HSE06 on r2SCAN geometries gives an In atom (with a share of the trapped electrons; neighbours O at 2.09, 2.22, 2.27, 2.39 and 2.43 Å; nearest metal In at 2.84 Å; 3.17 Å from the defect) at interstitial H (charge -1; as a hydroxyl; nearest metals Ga at 2.3 Å, Ga at 2.3 Å, Zn at 2.4 Å, Zn at 2.5 Å and In at 3.2 Å) in a-InGaZnO₄ obtained at a quenching rate of 270 K ps⁻¹ (remark: such values missed their lab check, which had only other elements; a learned potential made the glass; metals trap two of the electrons, and in HSE06 such forms are almost never as stable as charge +1; includes a lasting rearrangement of the glass) a ¹¹⁵In quadrupolar coupling constant C_Q of -360 MHz and an electric-field-gradient (EFG) asymmetry η of 0.43.